## α-cristobalite SiO2(101) with a single-silanol surface concentration of 4.9 × 10¹⁴ cm⁻², reaction Mg-O-H* + Ti(OMe)4 → Mg-O-Ti(OMe)3* + MeOH (next cycle's ligand exchange; following O-H* + MgCp2 → O-Mg(C5H5)* + CpH and then O-Mg(C5H5)* + H2O → O-Mg(OH)* + CpH; the grafted Mg is bonded to two O and one OH of the surface), 1.63 nm² cell
RPBE//r2SCAN+rVV10 results
remark: r2SCAN+rVV10 missed its lab check on barriers; the starting surface has a lower form
intrinsic activation energy (adsorbed state to transition state): 0.72 eV
transition state energy ETS referenced to the non-interacting reactants: -0.07 eV
Ea,rev (from adsorbed products): 0.41 eV
overall energy barrier including desorption (largest rise from any state to a subsequent one): 0.72 eV

## Ge(111), with one H on each top Ge atom, etch step (*Ge)2Ge(OH)2 + H2O(g) + NH3(g) → (*Ge)Ge(OH)3 + *GeH + NH3(g) (H2O breaking the Ge-Ge back bond, with NH3 as the proton's relay; once the site has reacted with 1 H2O), 1.25 nm² cell
r2SCAN+rVV10 results
remark: this method missed its lab check on barriers; a higher saddle may lie on the way; the saddle covers only a later part of the step
barrier height ΔE‡ above the adsorbed pre-reaction complex: 1.90 eV
transition state energy ETS referenced to the free reactants: 0.91 eV